Computed values

| Compound | Case | Method | Remark | ⁷⁵As isotropic hyperfine coupling constant a_iso [MHz] | b(⁷⁵As) (anisotropic hf term, A∥ = a + 2b) [MHz] |
|---|---|---|---|---|---|
| cubic gallium arsenide | P_Ga defect, charge +1, spin 1/2, about C3v symmetry, nucleus: As with 1 P at 2.42 Å and 3 Ga at 2.50 Å, 3.96 Å from the atom with the most spin | DD-PBE0 on HSE06 geometries | rough, as it's sensitive to the k-mesh; the isotropic part lacks core polarization | 45.9 | 25.7 |
| α-quartz silica | (As_Si + Al_Si) complex, charge -1, spin 1/2, about C1 symmetry, nucleus: As with 4 O at 1.69 to 1.85 Å, part of the defect and with the most spin | r²SCAN on HSE06 geometries | this charge is never the stable one; the isotropic part lacks core polarization; in a test radical the isotropic part was over 25% off the all-electron value | 3925 | 89.4 |